Formula & Symmetry & System & Method & Computed band gap [eV] \\
\hline
YMn2GeSi & - & (100) film, about 8 Å thick & HSE03 & 0.00 \\
(1 1 0)-oriented Y$_{3}$Ag$_{2}$Al surface & P4/mmm & film thickness 7.5 Å & DFT-PBEsol & 0.00 \\
SrCa$_{4}$Bi$_{2}$O$_{2}$ & Pmm2 & - & DFT (r2SCAN) & 0.89 \\
(1 0 0)-oriented BaMg$_{2}$AuSi surface & I4mm & film thickness 4.5 Å & HSEsol & 0.00 \\